Formula & System & Functional & Remark & Thermodynamic threshold energy at 0 K [eV] \\
\hline
dissociative electron capture by gaseous MoBr2(CO)3 to give MoBr(CO)3 + Br⁻ & - & r2SCAN-D4//ωB97X-D3(BJ) & not checked against measurements; a ground state's spin is unsure & -0.70 \\
the gas-phase dissociative ionization e⁻ + RhMe(CO) → Rh(CO) + CH3⁺ + 2 e⁻ & - & B2GP-PLYP-D3(BJ)//ωB97X-D3(BJ) & not checked against measurements & 12.12 \\
the gas-phase ion-pair formation e⁻ + InMe3(OH2) → InMe3⁻ + H2O⁺ + e⁻ & - & r2SCAN-D4//ωB97X-D3(BJ) & not checked against measurements & 12.43 \\
dissociative electron attachment to gas-phase CoOI$_2$ yielding O⁻ and CoI$_2$ & - & r2SCAN-D4//ωB97X-D3(BJ) & not checked against measurements; a ground state's spin is unsure; an electronic state is unsure & 1.03 \\
ionizing electron–CHF$_2$CF$_2$ collision producing CHF$_2$ + CF$_2$⁺ + 2e in the gas phase & parent molecule: 1,1,2,2-tetrafluoroethyl radical & B2GP-PLYP-D3(BJ)//ωB97X-D3(BJ) & not checked against measurements & 13.58 \\
gas-phase dissociative ionization e⁻ + SnMeCl → SnCl + CH3⁺ + 2 e⁻ & - & r2SCAN-D4//ωB97X-D3(BJ) & not checked against measurements & 12.33 \\
the gas-phase dissociative ionization e⁻ + Ga(NCO) → Ga + NCO⁺ + 2 e⁻ & - & B2GP-PLYP-D3(BJ)//ωB97X-D3(BJ) & not checked against measurements & 16.49 \\
gas-phase dissociative ionization e⁻ + WO2(OMe)2 → WO(OMe)2 + O⁺ + 2 e⁻ & - & ωB97M-V//ωB97X-D3(BJ) & not checked against measurements & 20.54 \\
polar dissociation of an isolated Mo(CO)6 molecule to Mo(CO)5⁻ and CO⁺ by electron impact & - & B2GP-PLYP-D3(BJ)//ωB97X-D3(BJ) & not checked against measurements & 13.83 \\
gas-phase dissociative ionization e⁻ + GeMe2F2 → GeMe2F⁺ + F + 2 e⁻ & - & CCSD(T)//ωB97X-D3(BJ) & not checked against measurements & 12.86 \\
gas-phase dissociative ionization e⁻ + 1-C4F8 → CF2CFCF2CF2⁺ + F + 2 e⁻ & parent molecule: octafluoro-1-butene & r2SCAN-D4//ωB97X-D3(BJ) & - & 13.68 \\
dissociative electron attachment to gas-phase ZrF$_2$(NH$_2$) yielding F⁻ and ZrF(NH$_2$) & - & CCSD(T)//ωB97X-D3(BJ) & not checked against measurements; a ground state's spin is unsure & 3.73 \\
the gas-phase ion-pair formation e⁻ + Fe(CO)3(NH3) → Fe(CO)3⁻ + NH3⁺ + e⁻ & - & B2GP-PLYP-D3(BJ)//ωB97X-D3(BJ) & not checked against measurements; spin-contaminated; a ground state's spin is unsure & 9.42 \\
gas-phase dissociative electron attachment e⁻ + MoO2Cl(OMe) → MoOCl(OMe) + O⁻ & - & r2SCAN-D4//ωB97X-D3(BJ) & not checked against measurements & 5.15 \\
AlH⁻ formation by electron attachment to gas-phase AlHBr with loss of a neutral bromine atom & - & ωB97M-V//ωB97X-D3(BJ) & not checked against measurements & 2.72 \\
the gas-phase dissociative electron attachment e⁻ + GeMe3(vinyl) → GeMe3 + C2H3⁻ & - & ωB97M-V//ωB97X-D3(BJ) & not checked against measurements & 3.08 \\
gas-phase dissociative ionization e⁻ + Si(allyl)(OMe)3 → Si(allyl)(OMe)2 + OCH3⁺ (rearranged) + 2 e⁻ & - & PBE0-D3(BJ)//ωB97X-D3(BJ) & not checked against measurements & 12.06 \\
the gas-phase dissociative ionization e⁻ + Nb(NtBu)Br2 → NbBr2⁺ + NtBu + 2 e⁻ & - & ωB97M-V//ωB97X-D3(BJ) & not checked against measurements & 13.22 \\
fragmentation of a free NiI molecule into Ni⁺ + I⁻ by inelastic electron scattering & - & B2GP-PLYP-D3(BJ)//ωB97X-D3(BJ) & not checked against measurements & 7.65 \\
gas-phase dipolar dissociation e⁻ + Fe(CO)$_3$(OH$_2$) → Fe(CO)$_3$⁻ + H$_2$O⁺ + e⁻ & - & r2SCAN-D4//ωB97X-D3(BJ) & not checked against measurements; a ground state's spin is unsure & 11.30 \\
the gas-phase dissociative ionization e⁻ + ScCl2I → ScCl2⁺ + I + 2 e⁻ & - & PBE0-D3(BJ)//ωB97X-D3(BJ) & not checked against measurements & 10.78 \\
the gas-phase dissociative ionization e⁻ + AlH(OEt) → AlH + OEt⁺ (rearranged) + 2 e⁻ & - & ωB97M-V//ωB97X-D3(BJ) & not checked against measurements & 9.49 \\
gas-phase dissociative electron attachment e⁻ + W(OMe)4 → W(OMe)3 + OCH3⁻ & - & ωB97M-V//ωB97X-D3(BJ) & not checked against measurements & 2.60 \\
fragmentation of an isolated IrI(CO)$_2$ molecule into IrI(CO)⁻ and CO upon electron attachment & - & PBE0-D3(BJ)//ωB97X-D3(BJ) & not checked against measurements & -0.57 \\
ionizing electron–ZnCl$_2$(PH$_3$) collision producing ZnCl$_2$ + PH$_3$⁺ + 2e in the gas phase & - & B2GP-PLYP-D3(BJ)//ωB97X-D3(BJ) & not checked against measurements & 10.13 \\
the gas-phase dissociative electron attachment e⁻ + PClBr2 → PClBr + Br⁻ & - & ωB97M-V//ωB97X-D3(BJ) & not checked against measurements & -0.67 \\
gas-phase dissociative electron attachment e⁻ + AsH2Ph → AsHPh⁻ + H & - & r2SCAN-D4//ωB97X-D3(BJ) & not checked against measurements & 1.42 \\
gas-phase ion-pair formation e⁻ + SnCl4(PMe3) → SnCl4⁻ + PMe3⁺ + e⁻ & - & PBE0-D3(BJ)//ωB97X-D3(BJ) & not checked against measurements & 6.09 \\
gas-phase dissociative ionization e⁻ + AlMeEt → AlMe⁺ + C2H5 + 2 e⁻ & - & r2SCAN-D4//ωB97X-D3(BJ) & not checked against measurements & 9.28 \\
electron-impact ion-pair formation from gas-phase SO$_2$F giving SO$_2$⁺ and F⁻ & - & ωB97M-V//ωB97X-D3(BJ) & not checked against measurements & 10.81 \\
the gas-phase dissociative ionization e⁻ + CClI3 → CI3 + Cl⁺ + 2 e⁻ & - & CCSD(T)//ωB97X-D3(BJ) & - & 15.65 \\
the gas-phase dissociative ionization e⁻ + SnS → Sn⁺ + S + 2 e⁻ & - & ωB97M-V//ωB97X-D3(BJ) & not checked against measurements & 11.82 \\